Computed values

Q: What does r2SCAN give for WPt₁₂Sn₃ (P4/mmm, No. 123)?
A: The zz component of the W electric-field-gradient tensor in its principal axis system is -4.26 ×10²¹ V/m² and the EFG asymmetry parameter η at the W site is 0.00.

Task: estimate the r2SCAN result for CrCoRu (P21/m).
Answer: zz component of the Cr electric-field-gradient tensor in its principal axis system -0.80 ×10²¹ V/m², EFG asymmetry parameter η at the Cr site 0.04, magnitude of C_Q(Cr) 2.90 MHz, position of the highest-frequency peak in the chromium NQR spectrum 1.45 MHz, zz component of the Co electric-field-gradient tensor in its principal axis system 1.13 ×10²¹ V/m² and EFG asymmetry parameter η at the Co site 0.76

Task: estimate the r²SCAN+rVV10 result for Sr₄AuSb₂ (R3̄m, No. 166).
Answer: zz component of the Sb electric-field-gradient tensor in its principal axis system 0.33 ×10²¹ V/m², EFG asymmetry parameter η at the Sb site 0.00, magnitude of C_Q(Sb) 4.33 MHz and position of the highest-frequency peak in the antimony NQR spectrum 1.30 MHz

Q: What does r2SCAN give for Ti₂Nb₂Ni₂C (I4̄m2, No. 119)?
A: The zz component of the C electric-field-gradient tensor in its principal axis system is -0.25 ×10²¹ V/m² and the EFG asymmetry parameter η at the C site is 0.58.

Q: What does r²SCAN+rVV10 give for Y₄BiTe₃ (Cmmm, No. 65)?
A: The zz component of the Bi electric-field-gradient tensor in its principal axis system is -2.36 ×10²¹ V/m², the EFG asymmetry parameter η at the Bi site is 0.60, the magnitude of C_Q(Bi) is 24.1 MHz and the position of the highest-frequency peak in the bismuth NQR spectrum is 3.90 MHz.

Task: estimate the r²SCAN+rVV10 result for C₁₀H₁₂Br₂O₄ (P2₁/c, No. 14).
Answer: zz component of the Br electric-field-gradient tensor in its principal axis system 70.4 ×10²¹ V/m², EFG asymmetry parameter η at the Br site 0.05, magnitude of C_Q(Br) 525 MHz and position of the highest-frequency peak in the bromine NQR spectrum 263 MHz

Q: What does r2SCAN give for ordered Rb₀.₅Na₀.₅N₂ (I4₁/amd, No. 141)?
A: The zz component of the Rb electric-field-gradient tensor in its principal axis system is 1.71 ×10²¹ V/m², the EFG asymmetry parameter η at the Rb site is 0.00, the magnitude of C_Q(Rb) is 5.53 MHz, the position of the highest-frequency peak in the rubidium NQR spectrum is 2.76 MHz, the zz component of the Na electric-field-gradient tensor in its principal axis system is 1.51 ×10²¹ V/m² and the EFG asymmetry parameter η at the Na site is 0.00.

Task: estimate the r²SCAN+rVV10 result for C₁₀H₁₃NO (P2₁, No. 4).
Answer: zz component of the O electric-field-gradient tensor in its principal axis system -14.3 ×10²¹ V/m², EFG asymmetry parameter η at the O site 0.44, magnitude of C_Q(O) 8.82 MHz, position of the highest-frequency peak in the oxygen NQR spectrum 2.56 MHz, zz component of the N electric-field-gradient tensor in its principal axis system -6.92 ×10²¹ V/m² and EFG asymmetry parameter η at the N site 0.28

Q: What does r2SCAN give for AcPuPO2 (Cmcm)?
A: The zz component of the Ac electric-field-gradient tensor in its principal axis system is 26.0 ×10²¹ V/m², the EFG asymmetry parameter η at the Ac site is 0.58, the zz component of the P electric-field-gradient tensor in its principal axis system is -0.67 ×10²¹ V/m², the EFG asymmetry parameter η at the P site is 0.68, the zz component of the O electric-field-gradient tensor in its principal axis system is -0.96 ×10²¹ V/m² and the EFG asymmetry parameter η at the O site is 0.98.

Task: estimate the r²SCAN+rVV10 result for C₂₀H₂₂AuF₆N₂O₆Sb (P1̄, No. 2).
Answer: zz component of the N electric-field-gradient tensor in its principal axis system 2.93 ×10²¹ V/m², EFG asymmetry parameter η at the N site 0.47, magnitude of C_Q(N) 1.45 MHz, position of the highest-frequency peak in the nitrogen NQR spectrum 1.25 MHz, zz component of the Sb electric-field-gradient tensor in its principal axis system -1.02 ×10²¹ V/m² and EFG asymmetry parameter η at the Sb site 0.91

Task: estimate the r2SCAN result for La₂MgNi₄Sb₃ (P4̄m2, No. 115).
Answer: zz component of the La electric-field-gradient tensor in its principal axis system 5.40 ×10²¹ V/m², EFG asymmetry parameter η at the La site 0.79, magnitude of C_Q(La) 26.9 MHz, position of the highest-frequency peak in the lanthanum NQR spectrum 5.38 MHz, zz component of the Mg electric-field-gradient tensor in its principal axis system -0.25 ×10²¹ V/m² and EFG asymmetry parameter η at the Mg site 0.00

Task: estimate the r2SCAN result for SrNiCuSi₂ (I4̄m2, No. 119).
Answer: zz component of the Si electric-field-gradient tensor in its principal axis system 2.99 ×10²¹ V/m² and EFG asymmetry parameter η at the Si site 0.31